Calculated properties

Nb5Ru6Pt (Immm) was studied in r2SCAN meta-GGA, where its density of states at the Fermi energy including spin-orbit interaction equals 0.66 per eV per atom and its cohesion energy calculated with SO coupling equals 6.44 eV atom⁻¹. BiInTaO6 (P42nm) was studied in r2SCAN meta-GGA, where its density of states at the Fermi energy including spin-orbit interaction equals 0.19 per eV per atom. GdI2PY (#156) was studied in r2SCAN+rVV10, where its density of states at the Fermi energy including spin-orbit interaction equals 0.26 per eV per atom. Au2Pt2Y5 (#64) was studied in r2SCAN meta-GGA, where its density of states at the Fermi energy including spin-orbit interaction equals 0.75 per eV per atom. Within r2SCAN meta-GGA, Pd6SnY (#123) is found to have a density of states at the Fermi energy including spin-orbit interaction of 0.21 per eV per atom. Within r2SCAN+rVV10, Bi3S2Te2 (#12) is found to have a density of states at the Fermi energy including spin-orbit interaction of 0.56 per eV per atom. Within r2SCAN meta-GGA, CaPtAuAl2 (P4/nmm) is found to have a density of states at the Fermi energy including spin-orbit interaction of 0.49 per eV per atom. Within r2SCAN meta-GGA, Hf2Pd8P (Immm) is found to have a density of states at the Fermi energy including spin-orbit interaction of 0.25 per eV per atom. Within r2SCAN meta-GGA, Ti8C3Sb2N3 (P-3m1) is found to have a density of states at the Fermi energy including spin-orbit interaction of 0.52 per eV per atom. Within r2SCAN+rVV10, CeLi3Se8U3 (#166) is found to have a density of states at the Fermi energy including spin-orbit interaction of 0.42 per eV per atom. La4NiSn2 (P21/m) was studied in r2SCAN meta-GGA, where its density of states at the Fermi energy including spin-orbit interaction equals 0.60 per eV per atom. Ag3Cl8Ir (#21) was studied in r2SCAN+rVV10, where its density of states at the Fermi energy including spin-orbit interaction equals 0.42 per eV per atom. Co2Si2U (#139) was studied in r2SCAN meta-GGA, where its density of states at the Fermi energy including spin-orbit interaction equals 0.65 per eV per atom. ordered Hf0.5Ti0.5Au2 (#123) was studied in r2SCAN meta-GGA, where its density of states at the Fermi energy including spin-orbit interaction equals 0.39 per eV per atom. SSn3Y5 (#193) was studied in r2SCAN meta-GGA, where its density of states at the Fermi energy including spin-orbit interaction equals 0.47 per eV per atom. Cu2Ir3Y (#191) was studied in r2SCAN meta-GGA, where its density of states at the Fermi energy including spin-orbit interaction equals 0.64 per eV per atom and its cohesion energy calculated with SO coupling equals 5.52 eV atom⁻¹. IrMg2Pt (#123) was studied in r2SCAN meta-GGA, where its density of states at the Fermi energy including spin-orbit interaction equals 0.42 per eV per atom and its cohesion energy calculated with SO coupling equals 4.32 eV atom⁻¹. Within r2SCAN meta-GGA, Ba2MnPt4Sn3 (#115) is found to have a density of states at the Fermi energy including spin-orbit interaction of 0.48 per eV per atom. CuHf4Zn (#123) was studied in r2SCAN meta-GGA, where its density of states at the Fermi energy including spin-orbit interaction equals 0.61 per eV per atom and its cohesion energy calculated with SO coupling equals 5.09 eV atom⁻¹. Au3Ca2Ga (#8) was studied in r2SCAN meta-GGA, where its density of states at the Fermi energy including spin-orbit interaction equals 0.53 per eV per atom. La2IrZnC (P4/mmm) was studied in r2SCAN meta-GGA, where its density of states at the Fermi energy including spin-orbit interaction equals 0.60 per eV per atom and its cohesion energy calculated with SO coupling equals 5.13 eV atom⁻¹. Hf8MnPt2 (#12) was studied in r2SCAN meta-GGA, where its density of states at the Fermi energy including spin-orbit interaction equals 0.38 per eV per atom and its cohesion energy calculated with SO coupling equals 6.01 eV atom⁻¹. Within r2SCAN meta-GGA, CoRuScTa (#99) is found to have a density of states at the Fermi energy including spin-orbit interaction of 0.49 per eV per atom and a cohesion energy calculated with SO coupling of 6.02 eV atom⁻¹. Sr3Pd2Bi3 (Cmcm) was studied in r2SCAN+rVV10, where its density of states at the Fermi energy including spin-orbit interaction equals 0.30 per eV per atom. Within r2SCAN meta-GGA, TiW8 (#139) is found to have a density of states at the Fermi energy including spin-orbit interaction of 0.30 per eV per atom and a cohesion energy calculated with SO coupling of 7.32 eV atom⁻¹. Hg4CdSe5 (P3m1) was studied in r2SCAN+rVV10, where its density of states at the Fermi energy including spin-orbit interaction equals 0.00 per eV per atom. Within r2SCAN meta-GGA, Ba2Sn3Zn5 (#72) is found to have a density of states at the Fermi energy including spin-orbit interaction of 0.33 per eV per atom. Ac2IRh2 (#187) was studied in r2SCAN+rVV10, where its density of states at the Fermi energy including spin-orbit interaction equals 0.62 per eV per atom. CoSnY3 (#11) was studied in r2SCAN meta-GGA, where its density of states at the Fermi energy including spin-orbit interaction equals 0.45 per eV per atom. Cu2HfZn3 (#191) was studied in r2SCAN meta-GGA, where its density of states at the Fermi energy including spin-orbit interaction equals 0.30 per eV per atom and its cohesion energy calculated with SO coupling equals 3.22 eV atom⁻¹. Within r2SCAN meta-GGA, Ti3SnB (P63/mmc) is found to have a density of states at the Fermi energy including spin-orbit interaction of 0.44 per eV per atom. C6Mn21Ta2 (#42) was studied in r2SCAN meta-GGA, where its density of states at the Fermi energy including spin-orbit interaction equals 0.50 per eV per atom and its cohesion energy calculated with SO coupling equals 4.44 eV atom⁻¹.